1. delafossite CuScO2 (space group R-3m): r²SCAN+U, quasi-harmonic to first order linear thermal expansion coefficient α_c at 300 K calculated with r²SCAN+U 0.1 ppm/K